Calculated properties

| compound | space group | case | theory | remark | result |
|---|---|---|---|---|---|
| MoLi3O3F3 | R3 | neutral Li vacancy (site 2 of 3), supercell size: 40 atoms | PBEsol | - | total spin magnetic moment of the cell 1 μ_B; largest on-site spin moment 0.140 μ_B |
| Al2ZnSeTe3 | P1 | neutral Zn vacancy, supercell size: 35 atoms | optB88-vdW | doubtful | total spin magnetic moment of the cell 0.272 μ_B; largest on-site spin moment 0.258 μ_B |
| calcia | - | Ge dopant on an O site, substituted fraction x = 1/27 | r²SCAN | - | total spin magnetic moment of the cell 2 μ_B |
| zinc-blende beryllia | - | Cl dopant on an O site, substituted fraction x = 1/27 | LDA | doubtful | total spin magnetic moment of the cell 0.332 μ_B; largest on-site spin moment 0.007 μ_B |
| post-perovskite MgGeO3 | Cmcm | Zn substituting for Ge, 1 in 6 | PBEsol+SOC | - | total spin magnetic moment of the cell 2 μ_B; largest on-site spin moment 0.260 μ_B; largest single-atom μ_orb (magnitude) 0.009 μ_B |
| FeIr7 intermetallic | Fm-3m | neutral Ir vacancy (site 1 of 3), supercell size: 32 atoms | HSE06 | doubtful | total spin magnetic moment of the cell 0.603 μ_B |
| Mo5S3Se7 | Cm | neutral Mo vacancy (site 5 of 5), 45-atom cell | rVV10 | doubtful: the moment doesn't fit the electron count, so bands are partly filled on this k-mesh | total spin magnetic moment of the cell 0.999 μ_B; largest on-site spin moment 0.149 μ_B |
| In3P2As | P63mc | neutral P vacancy (site 1 of 2), 36-atom cell | MS2 | doubtful | total spin magnetic moment of the cell 0.132 μ_B; largest on-site spin moment 0.016 μ_B |
| Cs2RbAlCl6 (cesium rubidium aluminum chloride) | Fm-3m | neutral Cl self-interstitial, supercell size: 30 atoms | r²SCAN | - | total spin magnetic moment of the cell 1 μ_B; largest on-site spin moment 0.541 μ_B |
| α-copper gallium oxide | - | Mo dopant on a Ga site, 14.3% Mo doping | PBEsol+SOC | - | total spin magnetic moment of the cell 2.994 μ_B; largest on-site spin moment 2.373 μ_B; largest single-atom μ_orb (magnitude) 0.058 μ_B |
| rutile vanadium dioxide | P42/mnm | Ru dopant on a vanadium site, 12.5% Ru doping | HSE03 | doubtful | total spin magnetic moment of the cell 5 μ_B; largest on-site spin moment 1.431 μ_B |
| rhombohedral barium titanium oxide | R3m | Cr dopant on a Ti site, 25% Cr doping | r²SCAN | - | total spin magnetic moment of the cell 2 μ_B |
| In3Al5N8 (indium aluminum nitride) | Cm | Mg dopant on an Al site (site 4 of 5), substituted fraction x = 1/10 | PBEsol | doubtful | total spin magnetic moment of the cell 0.333 μ_B; largest on-site spin moment 0.076 μ_B |
| Fe6CoPt intermetallic | Pmmm | Al dopant on a Co site, substituted fraction x = 1/4 | r²SCAN | doubtful | total spin magnetic moment of the cell 75.6 μ_B |
| CrGe2F6 | P-1 | neutral Cr vacancy, supercell size: 36 atoms | BEEF-vdW | - | total spin magnetic moment of the cell 10 μ_B; largest on-site spin moment 3.689 μ_B |
| YRhF6 (yttrium rhodium fluoride) | R-3 | neutral Rh vacancy, supercell size: 32 atoms | r²SCAN | - | total spin magnetic moment of the cell 3 μ_B; largest on-site spin moment 0.576 μ_B |
| PbCs2SbH | P21/m | Sn dopant on a Sb site, substituted fraction x = 1/8 | r2SCAN+rVV10 | - | total spin magnetic moment of the cell 1 μ_B; largest on-site spin moment 0.370 μ_B |
| aluminum tetraoxycarbide | Cmc21 | Nb dopant on an Al site (site 3 of 3), 4.17% Nb doping | r²SCAN | - | total spin magnetic moment of the cell 2 μ_B |
| YInSe3 (yttrium indium selenide) | R-3 | neutral In vacancy, supercell size: 30 atoms | r2SCAN+D3(BJ) | - | total spin magnetic moment of the cell 2.998 μ_B; largest on-site spin moment 0.342 μ_B |
| KNaTeBr6 | P312 | neutral Br interstitial, 27-atom cell | r²SCAN | - | total spin magnetic moment of the cell 1 μ_B; largest on-site spin moment 0.491 μ_B |
| NaCd2GaO4 | I-42m | neutral Na vacancy, 40-atom cell | optPBE-vdW | - | total spin magnetic moment of the cell 0.916 μ_B; largest on-site spin moment 0.074 μ_B |
| BiIO4 | Pca21 | P substituting for O (site 2 of 4), 1 in 16 | r2SCAN+rVV10 | - | total spin magnetic moment of the cell 1 μ_B; largest on-site spin moment 0.460 μ_B |
| LiB6C | Amm2 | Be dopant on a Li site, substituted fraction x = 1/8 | MGGAC | doubtful: the moment doesn't fit the electron count, so bands are partly filled on this k-mesh | total spin magnetic moment of the cell 0.757 μ_B; largest on-site spin moment 0.118 μ_B |
| wurtzite-derived zinc titanium nitride | - | In dopant on a Ti site, substituted fraction x = 1/8 | mBEEF | - | total spin magnetic moment of the cell 1 μ_B; largest on-site spin moment 0.108 μ_B |
| Ga7Te10 (gallium telluride) | R32 | Au dopant on a Ga site (site 1 of 3), substituted fraction x = 1/14 | LDA | doubtful | total spin magnetic moment of the cell 0.000 μ_B |
| Y4S3O4 | Amm2 | neutral Y vacancy (site 1 of 3), supercell size: 33 atoms | r²SCAN | doubtful: the moment doesn't fit the electron count, so bands are partly filled on this k-mesh | total spin magnetic moment of the cell 1.525 μ_B; largest on-site spin moment 0.500 μ_B |
| La4Y2O9 (lanthanum yttrium oxide) | P1 | N dopant on an O site (site 8 of 9), substituted fraction x = 1/18 | r²SCAN | - | total spin magnetic moment of the cell 1 μ_B; largest on-site spin moment 0.716 μ_B |
| ScSi2NbO8 | I-4 | neutral Nb vacancy, supercell size: 48 atoms | r²SCAN | - | total spin magnetic moment of the cell 5 μ_B; largest on-site spin moment 0.821 μ_B |
| t-lanthanum vanadate | - | Ga dopant on a vanadium site, substituted fraction x = 1/6 | r2SCAN+rVV10 | - | total spin magnetic moment of the cell 2 μ_B; largest on-site spin moment 0.380 μ_B |
| RbSbS2 | P-1 | As dopant on a S site (site 4 of 4), substituted fraction x = 1/16 | PBEsol | - | total spin magnetic moment of the cell 1 μ_B |
| zinc-blende silicon carbide | - | Cd dopant on a Si site, substituted fraction x = 1/27 | PBEsol+D3(BJ) | doubtful: the moment doesn't fit the electron count, so bands are partly filled on this k-mesh | total spin magnetic moment of the cell 1.184 μ_B; largest on-site spin moment 0.076 μ_B |
| Cd8Se5Te3 | P3m1 | neutral Cd vacancy (site 2 of 8), supercell size: 48 atoms | r²SCAN | doubtful | total spin magnetic moment of the cell 0.223 μ_B; largest on-site spin moment 0.082 μ_B |